{"formula": "Fe₂Al", "sg": "#139", "case": "(100) slab, 7.2 Å film", "xc": "r2SCAN+rVV10", "near-Fermi-level density of states (DOS, window half-width ≈ 0.2 eV) [states/eV per atom]": 0.456, "spin polarization near E_F [%]": -22.50, "largest local magnetic moment (spin contribution) [μ_B]": 2.958}
{"formula": "Y₅IrZn₄", "sg": "#123", "xc": "HSE", "near-Fermi-level density of states (DOS, window half-width ≈ 0.2 eV) [states/eV per atom]": 0.600}
{"formula": "SnSeTe", "sg": "C2/m", "case": "(110) surface, 15.1 Å film", "xc": "GGA-PBEsol", "near-Fermi-level density of states (DOS, window half-width ≈ 0.2 eV) [states/eV per atom]": 0.406}
{"formula": "NbVSi", "sg": "Pnma", "case": "(001) surface, 11.8 Å film", "xc": "GGA-PBEsol", "near-Fermi-level density of states (DOS, window half-width ≈ 0.2 eV) [states/eV per atom]": 0.645}